Calculated properties

A surface Si atom (bonded to 3 N, and to C of the adsorbate; 1.3 Å below the adsorbate-free surface's top heavy atom) beside reacted InMe3 (split into C2H6In (on N) and CH3 (on Si)) on amorphous Si₃N₄ surface with 4.3 NH₂ and 4.3 NH groups per nm² (adsorbed at a surface density of 0.86 × 10¹⁴ per cm²) was studied in r2SCAN+rVV10 (remark: one small patch, and a learned potential made the glass; the surface is metastable, as it has a lower form; other products may be lower), where its shortest bond length Si-N equals 1.73 Å, its longest bond length Si-N equals 1.75 Å and its bond length Si-C (to the adsorbate) equals 1.87 Å.